crystal, symmetry, case, expt., theory, remark, top optical phonon [cm-1]
BaCaMg, I4mm, +1% biaxial strain in the (110) plane, -, PET-OMat-S (machine-learned potential), without LO-TO splitting, 169
Pb3S2Se, I4/mmm, -, -, DFT (r2SCAN), without LO-TO splitting, 184
ZnAlPTe, R3m, -, -, PET-OMat-S (machine-learned potential), without LO-TO splitting, 383
γ-indium monoselenide, -, "-3% uniaxial strain along [1-100], other dimensions held", "unstrained InSe (γ (3R), R3m): highest zone-centre phonon = 225 cm⁻¹ (single crystal, A1 nonpolar mode, Raman scattering)", r2SCAN+D3(BJ), without LO-TO splitting, 235